DFT results

Q: What does rev-vdW-DF2 give for the reaction PO* → O* + P* on Al-terminated θ-CuAl2(001) (remark: the surface itself rearranges)?
A: The O-P bond length in the transition state (breaking bond) is 2.20 angstrom, the absolute value of the transition-state imaginary frequency, frozen slab is 238 1/cm, the Bader charge on the adsorbate in the transition state (net) is -2.66 e and the zero-point energy correction to the forward activation energy is -0.04 eV.

Task: estimate the rev-vdW-DF2 result for PO* → O* + P* on Si-terminated NbSi2(10-12).
Answer: O-P bond length in the transition state (breaking bond) 2.25 angstrom, absolute value of the transition-state imaginary frequency, frozen slab 184 1/cm, Bader charge on the adsorbate in the transition state (net) -1.83 e and zero-point energy correction to the forward activation energy -0.02 eV

Q: What does rev-vdW-DF2 give for POF3 dissociation to PF3 + O on Ir(111) with 2.9 preadsorbed PF3 per nm² (1.03 nm² cell)?
A: The O-P bond length in the transition state (breaking bond) is 2.16 angstrom, the absolute value of the transition-state imaginary frequency, frozen slab is 195 1/cm, the Bader charge on the adsorbate in the transition state (net) is -0.62 e and the zero-point energy correction to the forward activation energy is -0.02 eV.

Q: What does rev-vdW-DF2 give for the elementary step PO(ads) → O(ads) + P(ads) on the Si-terminated (011) surface of MnP-type RhSi (axes b < a < c)?
A: The O-P bond length in the transition state (breaking bond) is 2.64 angstrom, the absolute value of the transition-state imaginary frequency, frozen slab is 149 1/cm, the Bader charge on the adsorbate in the transition state (net) is -1.22 e and the zero-point energy correction to the forward activation energy is -0.03 eV.

Q: What does rev-vdW-DF2 give for the reaction PO* → O* + P* on Co/Si-terminated CoSi(100)?
A: The O-P bond length in the transition state (breaking bond) is 2.53 angstrom, the absolute value of the transition-state imaginary frequency, frozen slab is 112 1/cm, the Bader charge on the adsorbate in the transition state (net) is -1.40 e and the zero-point energy correction to the forward activation energy is -0.02 eV.